At the r²SCAN level, V on Si's site in MoSi2 (I4/mmm) (remark: not checked against measurements) shows a defect formation energy relative to the lowest-energy V site at the Mo-rich limit where a native defect becomes spontaneous of 0.00 eV, a defect formation energy relative to the lowest-energy V site at the Si-rich limit where a native defect becomes spontaneous of 6.99 eV and a relative formation energy of V (most stable site = 0) at chemical potentials midway between the two limits of 2.57 eV.
According to PBEsol, a vanadium dopant on an Al site in Al2Cu (I4/mcm) (remark: not checked against measurements; it's magnetic in only some functionals) has a defect formation energy relative to the lowest-energy V site at the Cu-rich limit where a native defect becomes spontaneous of 0.00 eV, a defect formation energy relative to the lowest-energy V site at the Al-rich limit where a native defect becomes spontaneous of 0.42 eV and a relative formation energy of V (most stable site = 0) at chemical potentials midway between the two limits of 0.00 eV.
At the r²SCAN level, V on Ti's site in TiSi2 (Fddd) (with a the shortest axis and c the longest) (remark: not checked against measurements) shows a defect formation energy relative to the lowest-energy V site at the Ti-rich limit where a native defect becomes spontaneous of 0.00 eV, a defect formation energy relative to the lowest-energy V site at the Si-rich limit where a native defect becomes spontaneous of 0.00 eV and a relative formation energy of V (most stable site = 0) at chemical potentials midway between the two limits of 0.00 eV.
According to PBEsol, V on Al's site in RuAl (Pm-3m) (remark: not checked against measurements) has a defect formation energy relative to the lowest-energy V site at the Ru-rich limit where a native defect becomes spontaneous of 0.00 eV, a defect formation energy relative to the lowest-energy V site at the Al-rich limit where a native defect becomes spontaneous of 0.00 eV and a relative formation energy of V (most stable site = 0) at chemical potentials midway between the two limits of 0.00 eV.
At the PBEsol level, a vanadium dopant on an Al site in AlNi (Pm-3m) (remark: not checked against measurements) shows a defect formation energy relative to the lowest-energy V site at the Ni-rich limit where a native defect becomes spontaneous of 0.00 eV, a defect formation energy relative to the lowest-energy V site at the Al-rich limit where a native defect becomes spontaneous of 0.31 eV and a relative formation energy of V (most stable site = 0) at chemical potentials midway between the two limits of 0.00 eV.
At the RPBE level, a vanadium dopant on a Co site in CoSi2 (Fm-3m) (remark: not checked against measurements) shows a defect formation energy relative to the lowest-energy V site at the Co-rich limit where a native defect becomes spontaneous of 2.57 eV, a defect formation energy relative to the lowest-energy V site at the Si-rich limit where a native defect becomes spontaneous of 1.67 eV and a relative formation energy of V (most stable site = 0) at chemical potentials midway between the two limits of 2.12 eV.